{"formula": "Ta2Ge", "sg": "Pnma", "case": "Si substituting for Ge, 1 in 8", "xc": "HISS", "density of states within about 0.4 eV of the Fermi energy [states/eV per atom]": 0.260}